Computed values

Within DFT-HSE06, MgZnGeSiP4 (I-4) (remark: doubtful: it includes the strain energy of another functional's geometry) is found to have an energy of mixing from Zn2GeSiP4 and Mg2GeSiP4 in the I-4 structure of 13.76 meV/atom.